PET-OMAD-S (machine-learned potential) gives a neutral Y vacancy (next to 3 As and 3 Te) in Y8SbAs3Te4 (space group R-3m) (32-atom cell, from the pure elements) a defect formation energy of 2.65 eV.

r²SCAN+rVV10 predicts that bismuth on the tellurium site in Mo$_2$SSe$_2$Te (space group P3m1) (on 1 of 4 sublattice sites) (remark: doubtful: the moment doesn't fit the electron count, so bands are partly filled on this k-mesh) has a total spin magnetic moment of the cell of 0.750 μB and a maximum site-projected spin moment of 0.137 μB.